Calculated properties

PBEsol gives Ni₄Cd₃Ge₃ (P2/m, no. 10) a calculated energy gap of 0.00 eV. HSE06@PBE predicts that LaBiAl₂O₆ (P4₂/mcm, no. 132) has a calculated energy gap of 4.18 eV. LDA predicts that SrCuNiAs₂ (I4̄m2, no. 119) (under uniaxial strain of -3% in the [100] direction) has a calculated energy gap of 0.00 eV. LDA gives BaSrZr2O6 (Amm2) a calculated energy gap of 3.12 eV.